First-principles data

Within rev-vdW-DF2, the surface reaction cyclo[CCCHCH(O)CHCH](ads) → cyclo[CCCHCCH(O)CH](ads) + H(ads) on Ir(100) is found to have a breaking C-H bond distance at the TS of 1.69 Å, an abs(ν_imag) at the TS, rigid slab of 895 1/cm, a total net Bader charge of the adsorbed species in the TS geometry of -0.94 e and a ZPE difference between transition state and initial state of -0.20 eV.

hydrogen loss from adsorbed Ni(CH2CHCH2) (Ni(CH2CHCH2)* → Ni(CH2CHCH)* + H*) on the Ni/Si-terminated NiSi(010) slab with bulk axes b < a < c was studied in rev-vdW-DF2, where its breaking C-H bond distance at the TS equals 1.79 Å, its abs(ν_imag) at the TS, rigid slab equals 787 1/cm, its total net Bader charge of the adsorbed species in the TS geometry equals -1.06 e and its ZPE difference between transition state and initial state equals -0.15 eV.

H transfer from adsorbed CH3OH to the Si/Ti-terminated C54-TiSi2(131) surface (unit cell with a < b < c) to give CH2OH* and H* was studied in rev-vdW-DF2 (remark: the barrier may be too low, as DFT didn't follow the whole path), where its breaking C-H bond distance at the TS equals 1.75 Å, its abs(ν_imag) at the TS, rigid slab equals 246 1/cm, its total net Bader charge of the adsorbed species in the TS geometry equals -0.58 e and its ZPE difference between transition state and initial state equals -0.17 eV.

Within rev-vdW-DF2, the reaction Ru(C6H6)(chd)* → Ru(cyclo[CCHCHCHCHCH])(chd)* + H* on Al-terminated RuAl(100) precovered with 22.3 Ru per nm² (1.61 nm² cell, chd: 1,3-cyclohexadiene) (remark: the barrier may be far too high, as the path may not begin at the reactant's lowest pose; the program warned about an electronic state; the search may have missed a lower arrangement of the layer; a lower path, on which other bonds change too, may exist; the barrier may be too low, as DFT didn't follow the whole path) is found to have a breaking C-H bond distance at the TS of 1.55 Å, an abs(ν_imag) at the TS, rigid slab of 760 1/cm, a total net Bader charge of the adsorbed species in the TS geometry of -0.70 e and a ZPE difference between transition state and initial state of -0.06 eV.

Within rev-vdW-DF2, the reaction Mo((CH3)3CN)2(N(CH3)2)2* → Mo((CH3)3CN)2(CH3NCH2)(N(CH3)2)* + H* on Si-terminated Mo5Si3(110) is found to have a breaking C-H bond distance at the TS of 1.60 Å, an abs(ν_imag) at the TS, rigid slab of 935 1/cm, a total net Bader charge of the adsorbed species in the TS geometry of -1.65 e and a ZPE difference between transition state and initial state of -0.18 eV.

the reaction CH3N(CH2)CH2CH2N(CH3)CH3* → CH3N(CH)CH2CH2N(CH3)CH3* + H* on Al-terminated Ni2Al3(10-11) was studied in rev-vdW-DF2 (remark: the barrier may be too low, as DFT didn't follow the whole path), where its breaking C-H bond distance at the TS equals 1.87 Å, its abs(ν_imag) at the TS, rigid slab equals 504 1/cm, its total net Bader charge of the adsorbed species in the TS geometry equals -1.08 e and its ZPE difference between transition state and initial state equals -0.17 eV.

the elementary step CH2CHO* + O* → CH2CO* + OH* on Pt(111) was studied in rev-vdW-DF2, where its breaking C-H bond distance at the TS equals 1.45 Å, its H-O bond length in the transition state (forming bond) equals 1.15 Å, its abs(ν_imag) at the TS, rigid slab equals 958 1/cm, its total net Bader charge of the adsorbed species in the TS geometry equals -0.44 e and its ZPE difference between transition state and initial state equals -0.16 eV.

Within rev-vdW-DF2, the reaction Cu(hfac)(cod)* → Cu(cyclo[CCH2CH2CHCHCH2CH2CH])(hfac)* + H* on Al-terminated θ-CuAl2(001) precovered with 15.9 Al per nm² (1.83 nm² cell, cod: 1,5-cyclooctadiene, hfac: hexafluoroacetylacetonate) (remark: the surface itself rearranges) is found to have a breaking C-H bond distance at the TS of 1.46 Å, an abs(ν_imag) at the TS, rigid slab of 911 1/cm and a ZPE difference between transition state and initial state of -0.22 eV.

Within rev-vdW-DF2, the surface reaction HCOOH(ads) → COOH(ads) + H(ads) on Mo(110) precovered with 2.3 ethylcyclopentadienyl groups per nm² (slab area 1.75 × 10⁻¹⁴ cm² per cell) (remark: the barrier may be far too high, as the path may not begin at the reactant's lowest pose) is found to have a breaking C-H bond distance at the TS of 1.42 Å, an abs(ν_imag) at the TS, rigid slab of 626 1/cm, a total net Bader charge of the adsorbed species in the TS geometry of -1.02 e and a ZPE difference between transition state and initial state of -0.14 eV.